RuF adsorbed on Ru(0001) precovered with 5.9 N per nm², 1.02 nm² cell | rev-vdW-DF2 (remark: this method missed its lab check on clean surfaces) | reaction energy of formation from solid ruthenium, gaseous HF and gaseous H2: 0.81 eV | adsorption energy relative to that on the clean surface (positive = destabilized): 0.56 eV
SiH on CO-precovered Rh(111) (7.9 CO/nm²), 1.01 nm² cell | r2SCAN+rVV10//rev-vdW-DF2 (remark: the same calculation in rev-vdW-DF2 missed its lab check on clean surfaces; the slab's lower magnetic state isn't used) | formation energy (reference species: SiH4(g), H2(g)): -1.60 eV | adsorption energy relative to that on the clean surface (positive = destabilized): 0.41 eV